Computed values

rev-vdW-DF2 run on C2 Se3 Te1 Ti4 (Amm2) finished: enthalpy of mixing ΔH_mix from the I4/mmm end members Ti2CTe2 and Ti2CSe2 = -2.801 meV per atom